First-principles data

A Br atom (bonded to 3 Pt of the surface) of reacted HBr (split into Br (on Pt) and H (on Pt)) on uncovered (111) face of platinum (coverage = 0.94/nm2) was studied in RPBE ΔSCF on r2SCAN+rVV10 geometries (remark: not checked against measurements; other products may be lower), where its ΔBE(Br 3d5/2) vs. Br bonded to H in HBr(g) (adsorbate-free surface work function Φ added) equals -2.76 eV.

Within RPBE ΔSCF on r2SCAN+rVV10 geometries, a Br atom (bonded to Ti, and to Ti of the surface; Br-Ti 2.87 Å, Br-surface Ti 2.71 Å; one of 2 alike) of intact adsorbed TiBr4 on bare (001) surface of C54-TiSi2 (coverage = 0.64/nm2) (remark: not checked against measurements; the thin slab distorts; the surface is metastable, as it has a lower form; partly dissociated, with a bond stretched by over 18%) is found to have a ΔBE(Br 3d5/2) vs. Br bonded to Ti in TiBr4(g) (adsorbate-free surface work function Φ added) of -3.28 eV.

Within HSE06 ΔSCF on r2SCAN+rVV10 geometries, a Br atom (bonded to C of the surface; accepting an H bond from O) of reacted HBr (split into CH3Br (with CH3 from the slab, with no bond to the surface) and H (on O)) on (101) face of alpha-cristobalite (SiO2) bearing 4.9 OCH3 groups per square nanometer (coverage = 0.61/nm2) (remark: not checked against measurements; other products may be lower) is found to have a Br 3d5/2 core-level shift (CLS) from the line of Br bound to H in gas-phase HBr of -1.95 eV.

A Br atom (bonded to 2 Zr of the surface) of reacted Br2 (split into Br (on Zr) and Br (on O and Zr)) on pristine (-111) facet of m-ZrO2 (coverage = 0.75/nm2) was studied in HSE06 ΔSCF on r2SCAN+rVV10 geometries (remark: not checked against measurements; other products may be lower), where its Br 3d5/2 core-level shift (CLS) from Br bonded to Br in the free Br2 molecule equals -3.98 eV.

Within PBEsol ΔSCF on r2SCAN+rVV10 geometries, a Br atom (bonded to Ti, and to Ir of the surface; one of 3 alike) of intact adsorbed TiBr4 on uncovered (111) face of iridium (coverage = 0.98/nm2) (remark: not checked against measurements) is found to have a ΔBE(Br 3d5/2) vs. Br bonded to Ti in TiBr4(g) (adsorbate-free surface work function Φ added) of -1.73 eV.

Within r2SCAN ΔSCF on r2SCAN+rVV10 geometries, a Br atom (bonded to Si of the surface; one of 2 alike) of reacted Br2 (split into 2 × Br (on Si)) on Si(111), with one H on each top Si atom (coverage 0.87 per nm²) (remark: not checked against measurements; other products may be lower) is found to have a Br 3d5/2 core-level shift (CLS) from Br bonded to Br in the free Br2 molecule of -3.52 eV, an initial-state contribution to the Br 3d5/2 core-level shift relative to Br bonded to Br in gas-phase Br2 of -1.36 eV and a final-state contribution to the Br 3d5/2 core-level shift relative to Br bonded to Br in gas-phase Br2 of -2.16 eV.